Computed values

DFT (r2SCAN) run on ThCr2Si2-type KNi2Se2 (I4/mmm) finished: magnetization M = 0.47 μB per atom
DFT (r2SCAN) run on Li2TlInO4 (I-4m2) finished: magnetization M = 0.00 μB per atom
DFT (r2SCAN) run on K2LiInAs2 (Cmce) finished: magnetization M = 0.00 μB per atom
r²SCAN+rVV10 run on Li2PdCl6 (P-31m) finished: magnetization M = 0.00 μB per atom
r²SCAN+rVV10 run on Ba2Mg2SeS3 (Cm) finished: magnetization M = 0.00 μB per atom
DFT (r2SCAN) run on SrPt2Ga2 (I4/mmm) finished: magnetization M = 0.00 μB per atom
r²SCAN+U run on RaBaNi2O6 (P63/mmc) finished: magnetization M = 0.00 μB per atom
r²SCAN+D4 run on LiN3 (C2/m) finished: magnetization M = 0.00 μB per atom
DFT-PBE run on Ra2Rh5B4 (Fmmm) finished: magnetization M = 0.00 μB per atom
rev-vdW-DF2 run on ilmenite-type ZnGeO3 finished: magnetization M = 0.00 μB per atom
r²SCAN+rVV10 run on CuZrTaS5 (Cmc2_1) finished: magnetization M = 0.00 μB per atom
r²SCAN+rVV10 run on Li8BaAu (Pmmm) finished: magnetization M = 0.00 μB per atom